HSE06 gives Ga3RhSc2 in P63/mmc, #194 (remark: doubtful: the average over energy may be far from the value at the Fermi level itself, and can even change the other way) an electronic DOS in a window of about ±0.4 eV centered on the Fermi energy of 0.285 states/eV per atom.
r2SCAN+D3(BJ) predicts that Ga2O3(100) in Pbcn, #60 (11.0 Å thick) has a VBM depth below vacuum of 6.79 eV.
HISS gives the (110) surface of CaC4O4 in I41/amd (9.7 Å film) a calculated electronic band gap of 5.79 eV.
HSE06 gives a strontium-on-calcium substitution in AgLaCa2F8 in I4/mmm, #139 (1 out of 4) (remark: doubtful: it includes the strain energy of another functional's geometry) a substitution energy of -0.06 eV.
HSE06 gives Co6NbTa6 in R-3m, #166 (remark: doubtful: it includes the strain energy of another functional's geometry) a ΔEf of 0.08 eV/atom.
HSEsol predicts that GaCo4Sc5(110) in P4/mmm, #123 (8.8 Å thick) (remark: doubtful) has an electron spin polarization in an energy window around EF of -1.35 %.
r²SCAN predicts that a neutral Pt vacancy in W3Ru3Pt2 in Pmmm (32-atom cell) has an average outward displacement of the defect's nearest neighbors of -0.051 Å and a maximum atomic displacement in the host lattice of 0.084 Å.
LDA gives a neutral zinc vacancy (4-fold site) in Zn3PtBa in I4mm, #107 (25-atom supercell, referenced to the pure elements) (remark: doubtful: it includes the strain energy of another functional's geometry) a formation energy E_f of 1.00 eV.